r²SCAN+rVV10 gives C28H18Eu2N4O16S2 (space group P-1) a N-2p N(EF) per eV per N atom of 0.11, a H-1s N(EF) per eV per H atom of 0.00, a Eu-5d N(EF) per eV per Eu atom of 0.009, a Eu-4f N(EF) per eV per Eu atom of 2.19, a C-2p N(EF) per eV per C atom of 0.14 and an O-2p N(EF) per eV per O atom of 0.033.
r2SCAN meta-GGA gives intermetallic La6Ru2Zn (space group C2/m) a La-5d N(EF) per eV per La atom of 0.81, a La-4f N(EF) per eV per La atom of 0.10, a Ru-4d N(EF) per eV per Ru atom of 0.48 and a Zn-3d N(EF) per eV per Zn atom of 0.010.
r2SCAN meta-GGA predicts that CoGa2 (space group Cmcm) has a Co-3d N(EF) per eV per Co atom of 0.53, a Ga-4s N(EF) per eV per Ga atom of 0.021 and a Ga-4p N(EF) per eV per Ga atom of 0.11.
r2SCAN meta-GGA predicts that intermetallic Sr2Pt3In5 (space group Cmc21) has a Sr-4d N(EF) per eV per Sr atom of 0.43, a Pt-5d N(EF) per eV per Pt atom of 0.27, an In-5s N(EF) per eV per In atom of 0.073 and an In-5p N(EF) per eV per In atom of 0.51.
r2SCAN meta-GGA predicts that intermetallic Y3Mg3Ir2Zn (space group P-62m) has an Y-4d N(EF) per eV per Y atom of 0.84, an Ir-5d N(EF) per eV per Ir atom of 0.28 and a Zn-3d N(EF) per eV per Zn atom of 0.007.
r2SCAN meta-GGA gives intermetallic Y3Au2Zn3 (space group Cmcm) an Y-4d N(EF) per eV per Y atom of 1.21, an Au-5d N(EF) per eV per Au atom of 0.065 and a Zn-3d N(EF) per eV per Zn atom of 0.011.
r2SCAN meta-GGA gives MnFeGe (space group P-3m1) a Mn-3d N(EF) per eV per Mn atom of 0.52, a Fe-3d N(EF) per eV per Fe atom of 0.80, a Ge-4s N(EF) per eV per Ge atom of 0.036 and a Ge-4p N(EF) per eV per Ge atom of 0.21.
r2SCAN meta-GGA gives Mo5CrGa2 (space group P-4m2) a Mo-4d N(EF) per eV per Mo atom of 0.50, a Cr-3d N(EF) per eV per Cr atom of 0.73, a Ga-4s N(EF) per eV per Ga atom of 0.011 and a Ga-4p N(EF) per eV per Ga atom of 0.12.
r2SCAN meta-GGA gives the zirconium iron silicide Zr3Fe4Si4 (space group Immm) a Zr-4d N(EF) per eV per Zr atom of 0.48, a Fe-3d N(EF) per eV per Fe atom of 0.75 and a Si-3p N(EF) per eV per Si atom of 0.12.
r²SCAN+rVV10 gives the calcium scandium telluride CaScTe2 (space group R-3m) a Ca-3d N(EF) per eV per Ca atom of 0.29, a Sc-3d N(EF) per eV per Sc atom of 1.67, a Te-5s N(EF) per eV per Te atom of 0.004 and a Te-5p N(EF) per eV per Te atom of 0.057.
r2SCAN meta-GGA predicts that intermetallic Ba4CuAg3 (space group Pmm2) has a Ba-5d N(EF) per eV per Ba atom of 0.98, a Cu-3d N(EF) per eV per Cu atom of 0.054 and an Ag-4d N(EF) per eV per Ag atom of 0.029.
r2SCAN meta-GGA gives La7Co2Sn3 (space group Cmmm) a La-5d N(EF) per eV per La atom of 0.42, a La-4f N(EF) per eV per La atom of 0.072, a Co-3d N(EF) per eV per Co atom of 0.20, a Sn-5s N(EF) per eV per Sn atom of 0.008 and a Sn-5p N(EF) per eV per Sn atom of 0.26.